We ran r2SCAN meta-GGA on tetragonal CaMnAs2 (space group P4/nmm) and found that its nearest neighbours (Mn–As) is 2.53 Å, its nearest neighbours (As–As) is 2.81 Å and its nearest neighbours (Ca–As) is 3.06 Å.

When hexagonal Eu3Rh4Al12 (space group P6_3/mmc) is calculated with r2SCAN meta-GGA, the nearest neighbours (Rh–Al) is 2.40 Å and the nearest neighbours (Eu–Al) is 2.96 Å.

When monoclinic Pd5Pt2Zn2 (space group Cc) is calculated with r2SCAN meta-GGA, the nearest neighbours (Pd–Pt) is 2.70 Å, the nearest neighbours (Pd–Zn) is 2.70 Å, the nearest neighbours (Pt–Pt) is 2.70 Å, the nearest neighbours (Pt–Zn) is 2.71 Å and the nearest neighbours (Pd–Pd) is 2.72 Å.

We ran r2SCAN meta-GGA on orthorhombic YbAuAl (space group Pnma) and found that its nearest neighbours (Au–Al) is 2.64 Å and its nearest neighbours (Yb–Au) is 3.00 Å.

We ran r2SCAN meta-GGA on cubic Er2Ni21B6 (space group Fm-3m) and found that its nearest neighbours (Ni–B) is 2.08 Å, its nearest neighbours (Ni–Ni) is 2.38 Å and its nearest neighbours (Er–Ni) is 2.51 Å.

We ran r2SCAN meta-GGA on tetragonal Cs3NiH5 (space group P4/mbm) and found that its nearest neighbours (Ni–H) is 1.53 Å and its nearest neighbours (Cs–H) is 2.95 Å.

When CaP3 (space group C2/m) is calculated with r2SCAN meta-GGA, the nearest neighbours (P–P) is 2.18 Å and the nearest neighbours (Ca–P) is 2.94 Å.

We ran r2SCAN meta-GGA on monoclinic TiNb2Pd8 (space group C2/m) and found that its nearest neighbours (Nb–Pd) is 2.67 Å and its nearest neighbours (Ti–Pd) is 2.75 Å.

We ran r2SCAN+rVV10 on monoclinic LaZnInTe3 (space group P2_1/m) and found that its nearest neighbours (Zn–Te) is 2.65 Å, its nearest neighbours (La–Te) is 3.20 Å and its nearest neighbours (In–Te) is 3.30 Å.

We ran r2SCAN meta-GGA on orthorhombic Tm3Pt2Ga9 (space group Immm) and found that its nearest neighbours (Ga–Ga) is 2.46 Å, its nearest neighbours (Pt–Ga) is 2.53 Å and its nearest neighbours (Tm–Ga) is 2.98 Å.

When monoclinic AcCuUS5 (space group C2/c) is calculated with r2SCAN+rVV10, the nearest neighbours (Cu–S) is 2.27 Å, the nearest neighbours (U–S) is 2.51 Å and the nearest neighbours (Ac–S) is 2.97 Å.

We ran r2SCAN+rVV10 on Ag3PdBr7 (space group Cm) and found that its nearest neighbours (Pd–Br) is 2.47 Å and its nearest neighbours (Ag–Br) is 2.61 Å.

When MgS (space group P63/m) is calculated with r2SCAN+rVV10, the nearest neighbours (Mg–S) is 2.40 Å.

We ran r2SCAN meta-GGA on tetragonal MgFeRh2C (space group P4/mmm) and found that its nearest neighbours (Fe–C) is 1.92 Å, its nearest neighbours (Rh–C) is 2.03 Å and its nearest neighbours (Mg–Rh) is 2.80 Å.

When monoclinic Cs2Sm2USe6 (space group C2/m) is calculated with r2SCAN+rVV10, the nearest neighbours (U–Se) is 2.85 Å, the nearest neighbours (Sm–Se) is 2.93 Å and the nearest neighbours (Cs–Se) is 3.60 Å.

When orthorhombic MgHfZn6 (space group Amm2) is calculated with r2SCAN meta-GGA, the nearest neighbours (Zn–Zn) is 2.61 Å, the nearest neighbours (Hf–Zn) is 2.77 Å and the nearest neighbours (Mg–Zn) is 2.80 Å.

When monoclinic C4H8Cl3GaO (space group P2_1/m) is calculated with r2SCAN+rVV10, the nearest neighbours (H–C) is 1.09 Å, the nearest neighbours (C–O) is 1.47 Å, the nearest neighbours (Ga–O) is 1.94 Å and the nearest neighbours (Ga–Cl) is 2.15 Å.

We ran r2SCAN meta-GGA on Ti2AgZn3 (space group P4/mmm) and found that its nearest neighbours (Ag–Zn) is 2.77 Å and its nearest neighbours (Ti–Zn) is 2.79 Å.

We ran r2SCAN meta-GGA on trigonal Li2PrIrH8 (space group P-3m1) and found that its nearest neighbours (Ir–H) is 1.66 Å, its nearest neighbours (Li–H) is 2.06 Å and its nearest neighbours (Pr–H) is 2.52 Å.

We ran r2SCAN meta-GGA on MoIrGa (space group I4mm) and found that its nearest neighbours (Ir–Ga) is 2.65 Å and its nearest neighbours (Mo–Ir) is 2.70 Å.

When orthorhombic Cu6Al5 (space group Cmmm) is calculated with r2SCAN meta-GGA, the nearest neighbours (Cu–Al) is 2.46 Å.

When tetragonal Ca2Ni4IrGe3 (space group P-4m2) is calculated with r2SCAN meta-GGA, the nearest neighbours (Ni–Ge) is 2.35 Å, the nearest neighbours (Ni–Ir) is 2.43 Å and the nearest neighbours (Ca–Ni) is 3.05 Å.

When monoclinic InZr2Te4 (space group P2/m) is calculated with r2SCAN+rVV10, the nearest neighbours (Zr–Te) is 2.91 Å and the nearest neighbours (In–Te) is 3.30 Å.

When Ba3Rh4Ge16 (space group I4/mmm) is calculated with r2SCAN meta-GGA, the nearest neighbours (Rh–Ge) is 2.47 Å, the nearest neighbours (Ge–Ge) is 2.52 Å and the nearest neighbours (Ba–Ge) is 3.49 Å.